{"compound": "CsAlO2", "space_group": "Fd-3m", "system": "(331) surface", "method": "r²SCAN+rVV10", "surface energy [J/m2]": 1.30}
{"compound": "(1 0 0) tetragonal rutile tin dioxide surface", "method": "DFT (r2SCAN)", "surface energy [J/m2]": 1.46}
{"compound": "(2 1 0) Zr6PtSn surface", "space_group": "#200", "method": "DFT (r2SCAN)", "surface energy [J/m2]": 1.72}
{"compound": "(0 0 1) Mg8InSb7F40 surface", "space_group": "#1", "method": "DFT (r2SCAN)", "surface energy [J/m2]": 0.44}
{"compound": "Sn4Se3S", "space_group": "Pm", "system": "(001) surface", "method": "DFT (r2SCAN)", "surface energy [J/m2]": 0.13}
{"compound": "(10-12) Hf2TaMn3 surface", "space_group": "#194", "method": "r²SCAN+rVV10", "surface energy [J/m2]": 2.60}
{"compound": "(0001) Sc2Zr5O13 surface", "space_group": "#146", "method": "DFT (r2SCAN)", "surface energy [J/m2]": 1.08}
{"compound": "(0 0 1) Sr3W2O9 surface", "space_group": "#15", "method": "DFT (r2SCAN)", "surface energy [J/m2]": 0.63}
{"compound": "(0 0 1) YSi3 surface", "space_group": "#139", "method": "DFT (r2SCAN)", "surface energy [J/m2]": 1.13}
{"compound": "(1 1 0) Li3AuS2 surface", "space_group": "#72", "method": "r²SCAN+rVV10", "surface energy [J/m2]": 0.69}
{"compound": "(1 1 3) GdCuSb2 surface", "space_group": "#129", "method": "DFT (r2SCAN)", "surface energy [J/m2]": 0.84}
{"compound": "(1 1 1) BaEr2Se4 surface", "space_group": "#62", "method": "r²SCAN+rVV10", "surface energy [J/m2]": 0.89}
{"compound": "Au(NO2)(NO3)4 (nitronium tetranitratoaurate)", "space_group": "#14", "system": "(1 0 2) facet", "method": "r²SCAN+rVV10", "surface energy [J/m2]": 0.25}
{"compound": "(10-10) AlTi6GeN4 surface", "space_group": "#187", "method": "DFT (r2SCAN)", "surface energy [J/m2]": 1.73}
{"compound": "Er3CuGa2Al3", "space_group": "P-62m", "system": "(11-21) surface", "method": "DFT (r2SCAN)", "surface energy [J/m2]": 1.35}
{"compound": "Ca2TaMoO6", "space_group": "P21/c", "system": "(001) surface", "method": "DFT (r2SCAN)", "surface energy [J/m2]": 1.44}